Simulation summary

crystal & symmetry & system & expt. & method & result \\
\hline
FeSi2 & Fm-3m & +1% biaxial strain in the (111) plane, other dimensions held & unstrained FeSi2 (β, Cmce): band gap = 0.85 eV (direct) & HSEsol & calculated bandgap energy 0.00 eV \\
KBa$_2$InBr$_6$ & #146 & - & - & r2SCAN meta-GGA & effective mass of electrons 1.25 mₑ \\
BaSeBr & #71 & - & - & HSE06 hybrid DFT & heat of formation -2.04 eV per atom \\
CdHgTeSe & #8 & in the unit cell of MgHgTeSe & - & PET-MAD-S 1.6 (machine-learned potential) & wavenumber of the lowest-lying optical phonon at the Brillouin zone centre (negative if imaginary) 14.30 1/cm \\